Within r2SCAN meta-GGA, CuTlFrF6 (#74) is found to have a valence-band separation Ev1 − Ev2 within the VBM spin channel of 0.12 eV.